{"compound": "TiVCo2Si2", "space_group": "P21/m", "system": "(010) surface, 3.6 Å film", "method": "PBE", "work function φ [eV]": 4.6}
{"compound": "CoAl3", "space_group": "Pm-3m", "system": "(111) surface, 6.5 Å film", "method": "PBE", "work function φ [eV]": 4.4}